Simulation summary

| Compound | Symmetry | Case | Functional | Band gap of the bands used, in HSE06 with spin-orbit coupling, negative for an overlap [eV] |
|---|---|---|---|---|
| Zn4(P2S6)3 | C2/m | temperature: 900, bands: hse06, doping: 19 | r2SCAN's bands fitted to HSE06's (with spin-orbit coupling) | 2.77 |
| Bi2MgTe4 | R-3m | temperature: 900, bands: hse06, doping: 20 | r2SCAN's bands fitted to HSE06's (with spin-orbit coupling) | 0.19 |
| Cd4ZnS5 | Cmc21 | temperature: 600, bands: hse06, doping: 21 | r2SCAN's bands fitted to HSE06's (with spin-orbit coupling) | 2.35 |
| stannite-type Cu2HgGeTe4 | - | temperature: 900, bands: hse06, doping: 19 | r2SCAN's bands fitted to HSE06's (with spin-orbit coupling) | 0.23 |
| ZnAlAsS | R3m | temperature: 900, bands: hse06, doping: 20 | r2SCAN's bands fitted to HSE06's (with spin-orbit coupling) | 2.17 |
| Ag2ZnSnTe4 | I-4 | temperature: 900, bands: hse06, doping: 19 | r2SCAN's bands fitted to HSE06's (with spin-orbit coupling) | 0.69 |
| BiRhTe | P213 | temperature: 600, bands: hse06, doping: 20 | r2SCAN's bands fitted to HSE06's (with spin-orbit coupling) | 0.28 |
| SrBi2Te4 | R-3m | temperature: 600, bands: hse06, doping: 19 | r2SCAN's bands fitted to HSE06's (with spin-orbit coupling) | 0.33 |